Calculated properties

Task: estimate the r²SCAN with half a core hole result for an O atom (neighbours Ga at 1.81 Å (which has 4 O), Ga at 1.94 Å (5 O), In at 2.29 Å (6 O), In at 2.29 Å (6 O)) in amorphous InGaZnO4 generated with a cooling rate of 3 K/ps (defect-free, quenched sample 8, 1 eV broadening, energy scale calibrated to ZnO's measured peak) (remark: such values missed their lab check; a learned potential made the glass).
Answer: oxygen K-edge photoabsorption onset (defined by σ reaching 0.25 Mb) 532.51 eV, O K-edge XAS centroid (528–548 eV) 539.33 eV, energy of the 1st of 2 peaks in the oxygen K-edge X-ray absorption spectrum 535.1 eV and E_peak (O K-edge XAS, 2nd of 2 peaks) 539.0 eV

Task: estimate the transition-state theory with Eckart tunneling on r²SCAN-D4//ωB97X-D3(BJ) result for the gas-phase abstraction Al(N(CH3)2)3 + H → Al(CH3NCH2)(N(CH3)2)2 + H2.
Answer: log₁₀ of the second-order rate constant (cm³ molecule⁻¹ s⁻¹) in the infinite-pressure limit at 100 °C -8.7, log₁₀ of the second-order rate constant (cm³ molecule⁻¹ s⁻¹) in the infinite-pressure limit at 200 °C -8.8, log₁₀ of the second-order rate constant (cm³ molecule⁻¹ s⁻¹) in the infinite-pressure limit at 300 °C -8.9 and log₁₀ of the second-order rate constant (cm³ molecule⁻¹ s⁻¹) in the infinite-pressure limit at 400 °C -8.9

Q: What does B2GP-PLYP-D3(BJ)//ωB97X-D3(BJ) give for the gas-phase dissociative electron attachment e⁻ + MoO2(NH2)(iPr-amd) → MoO2(NH2) + iPr-amd⁻ (iPr-amd: N,N'-diisopropylacetamidinato) (remark: not checked against measurements)?
A: The thermochemical threshold at 0 K is 2.20 eV.

Task: estimate the PBEsol on rescaled r²SCAN geometries result for the Ta_Mo + N_i defect complex in Mo (Im-3m) (108-site supercell, 3.55 Å apart, sharing 2 host neighbours, N beside 6 Mo) (remark: not checked against measurements).
Answer: binding energy E_b (positive values indicate an attractive interaction) 0.039 eV